Simulation summary

Formula, Functional, "Shortest B-Ru distance (adsorbate B, surface Ru) [angstrom]"
B* on Ru(0001), rev-vdW-DF2, 2.02